| Crystal | Space group | System | Method | Remark | log₁₀[Φ/(atoms m⁻¹ s⁻¹)] at 100 °C | log₁₀[Φ/(atoms m⁻¹ s⁻¹)] at 400 °C | log₁₀[Φ/(atoms m⁻¹ s⁻¹)] at 800 °C |
|---|---|---|---|---|---|---|---|
| TaN | P-62m | Br migration by the interstitial mechanism, at rest Br takes a site of N and pushes that atom out, in the fastest direction, along [001], under 1 bar each of HBr and H2, as if the solution stayed dilute and no compound formed | RPBE + harmonic transition-state theory on rescaled r2SCAN geometries and vibrations | not checked against measurements; the small cell strains the interstitial, raising its energy; the small cell strains the saddle, raising its energy; one saddle of the network is mostly a move of host atoms, with an assumed prefactor; a lower path may have been missed | -157.1 | -79.5 | -43.5 |
| PtAl₂ | Fm-3m | interstitial bromine diffusion, ground state Br on a Pt site with the Pt atom pushed out, 1 bar Br₂, dilute limit, no compound formation | r2SCAN + harmonic transition-state theory | not checked against measurements; the lowest interstitial has a host atom off its site, which may take a high barrier to reach; in the undisturbed crystal it would dissolve less, bind to vacancies much more strongly and perhaps move faster; one saddle of the network is mostly a move of host atoms, with an assumed prefactor; reaching this path from the most stable site may cost more | -33.2 | -10.1 | 0.6 |